{"compound": "(100) BaCuCoF6 surface", "space_group": "C2", "system": "8.4 Å film", "method": "HISS", "EA [eV]": 5.4}
{"compound": "CaSb", "space_group": "P-62m", "system": "neutral Ca-site vacancy (site 2 of 2), 36-atom cell, Sb-rich", "method": "SevenNet-0 (machine-learned potential)", "remark": "doubtful", "defect formation energy [eV]": 1.1}
{"compound": "(001) Co2Ni surface", "space_group": "I4_1/amd", "system": "5.2 Å film", "method": "PBEsol+SOC", "E_vac − EF [eV]": 4.8}
{"compound": "ZrP2O6F2", "system": "neutral F-site vacancy in a sheet, 33-atom cell", "method": "r2SCAN+D3(BJ)-ATM", "remark": "doubtful", "valence band maximum below the vacuum level [eV]": 6.7}
{"compound": "LiPoO2Br", "space_group": "P21/m", "method": "BEEF-vdW", "remark": "doubtful: it includes the strain energy of another functional's geometry", "formation enthalpy [eV atom⁻¹]": -1.4}
{"compound": "Mn6Co5Pt", "space_group": "Immm", "method": "HISS", "density of states N(E) averaged over approximately EF ± 0.4 eV [states/eV per atom]": 0.442, "degree of spin polarisation around EF [%]": -56.44, "largest single-site spin moment (m_max) [μ_B]": 3.918}
{"compound": "MgCdSTe", "space_group": "P3m1", "system": "Se-for-Te substitution (site 1 of 3), 1 in 12", "method": "optPBE-vdW", "calculated maximum bandgap in the neighbourhood of the Fermi energy [eV]": 0.662, "calculated energy separation between the highest filled and lowest empty states [eV]": 0.662}
{"compound": "SrCaTe4", "space_group": "P4/nbm", "method": "MS0", "volume [Å³ per atom]": 34}
{"compound": "Ta3W5", "space_group": "R32", "method": "revTPSS", "density of states N(E) averaged over approximately EF ± 0.4 eV [states/eV per atom]": 0.760}
{"compound": "Hf4SeS", "space_group": "P-6m2", "system": "Zr-for-Hf substitution (3-fold site), 1 in 16", "method": "r²SCAN", "density of states N(E) averaged over approximately EF ± 0.4 eV [states/eV per atom]": 0.451}
{"compound": "niobium diphosphide", "space_group": "P-1", "method": "HSE", "calculated energy gap [eV]": 0.0}
{"compound": "Sc2S2BrI", "space_group": "Pmm2", "system": "2D sheet, 1 layer", "method": "HSE06+D3", "remark": "doubtful", "CBM effective mass [m_e]": 0.87}